crystal & space group & system & theory & remark & result \\
\hline
Ge3 N8 Si3 & P31c & +3% equibiaxial strain in (0001), other strain components zero & r²SCAN & - & mean NN distance 1.791 angstrom; minimum first-shell distance around N 1.760 angstrom; longest center-to-vertex distance in the N coordination polyhedron 1.907 angstrom \\
Gd2 Se4 Sr1 & I-42d & - & PBE+U & - & cell volume per atom 25.8 A^3/atom \\
Pb1 Se1 Te2 Zn2 & Imm2 & - & r²SCAN & - & calculated electronic band gap 1.08 eV \\
Al1 B3 N4 & Pmm2 & pressure: 2 GPa & PBE0@PBE & - & calculated electronic band gap 5.27 eV \\
Ge3C & P-4m2 & +1% uniaxial strain along [100] & PW91 & - & electronic DOS in a window of about ±0.2 eV centered on the Fermi energy 0.104 states/eV per atom \\
Ga3AlP3As & Cm & +3% biaxial strain in the (001) plane & PET-OMat-S (machine-learned potential) & - & strain energy per atom 16.15 meV per atom; average in-plane stress (tensile positive) 3.875 GPa \\
MoAs & I41md & - & PBEsol & - & cell volume per atom 15.9 A^3/atom \\
Cl1 O4 Tl1 & F-43m & +3% equibiaxial strain in (001), other strain components zero & PBE & doubtful & hole effective mass (harmonic mean over directions) 4.117 m_0 \\